First-principles data

With r2SCAN, we obtain for a Zn atom (bonded to 4 O; 3.78 Å from the defect) at an O vacancy (charge +2; the missing O was bonded to 2 In and 1 Ga; nearest metals Ga at 1.8 Å, In at 2.4 Å, In at 2.6 Å, Zn at 3.2 Å and In at 3.5 Å) in amorphous In-Ga-Zn-O (In:Ga:Zn = 5:1:6) (remark: not checked against measurements; a learned potential made the glass; without the cell's charged background, about 0.2 eV higher per unit of positive charge; with the core hole its sign may differ) a Zn 1s XPS binding energy shift (initial-state approximation) referenced to the mean of all Zn sites in the defect-free film of 0.08 eV and an initial-state ΔBE(Zn 1s) vs. the same atom without the defect of 0.11 eV.

Calculations on a Zn atom (bonded to 4 O; 3.98 Å from the defect) at interstitial H (charge +1; as a hydroxyl; nearest metals Ga at 2.3 Å, Ga at 2.6 Å, Ga at 2.7 Å, Ga at 3.1 Å and Ga at 3.3 Å) in amorphous gallium-zinc oxide (2:1 Ga:Zn) with r2SCAN (remark: not checked against measurements; a learned potential made the glass; includes a lasting rearrangement of the glass; without the cell's charged background, about 0.2 eV higher per unit of positive charge; with the core hole its sign may differ) yield a Zn 1s XPS binding energy shift (initial-state approximation) referenced to the mean of all Zn sites in the defect-free film of 0.42 eV and an initial-state ΔBE(Zn 1s) vs. the same atom without the defect of 0.15 eV.

Calculations on a Zn atom (bonded to 4 O; 3.85 Å from the defect) at an O vacancy (charge 0; the missing O was bonded to 3 In; nearest metals In at 1.7 Å, In at 2.1 Å, In at 3.4 Å, In at 3.6 Å and In at 3.8 Å) in amorphous indium-zinc oxide (2:1 In:Zn) with r2SCAN (remark: not checked against measurements; a learned potential made the glass; it may ionize in a larger cell; with the core hole its sign may differ) yield a Zn 1s XPS binding energy shift (initial-state approximation) referenced to the mean of all Zn sites in the defect-free film of -0.06 eV and an initial-state ΔBE(Zn 1s) vs. the same atom without the defect of -0.05 eV.

With r2SCAN, we obtain for a Zn atom (bonded to 5 O; to 4 O without the defect; 2.64 Å from the defect) at interstitial H (charge -1; as a hydroxyl; nearest metals Zn at 2.5 Å, Zn at 2.6 Å, Zn at 2.6 Å, Zn at 2.7 Å and In at 2.7 Å) in amorphous indium-zinc oxide (1:5 In:Zn) (remark: not checked against measurements; a learned potential made the glass; it may ionize in a larger cell; metals trap two of the electrons, and in HSE06 such forms are almost never as stable as charge +1; includes a lasting rearrangement of the glass; without the cell's charged background, about 0.2 eV higher per unit of positive charge; with the core hole its sign may differ) a Zn 1s XPS binding energy shift (initial-state approximation) referenced to the mean of all Zn sites in the defect-free film of -0.23 eV and an initial-state ΔBE(Zn 1s) vs. the same atom without the defect of -0.08 eV.